Task: estimate the GGA-PBEsol result for ScGeIO6 (P312) (remark: doubtful: two programs disagree under PBEsol).
Answer: min. optical phonon freq. at Γ (imag. as negative) -52.09 cm^-1

Q: What does r2SCAN+rVV10 give for Cl4 Ga1 Se1 Ta1 (C2)?
A: The min. optical phonon freq. at Γ (imag. as negative) is -26.19 cm^-1.

Task: estimate the GGA-PBEsol result for Zr2PdAl3 (R-3m).
Answer: min. optical phonon freq. at Γ (imag. as negative) 115.4 cm^-1

Task: estimate the HSE06 result for Ag1 Hg1 Li1 Si1 Te4 (I-4).
Answer: min. optical phonon freq. at Γ (imag. as negative) 29.72 cm^-1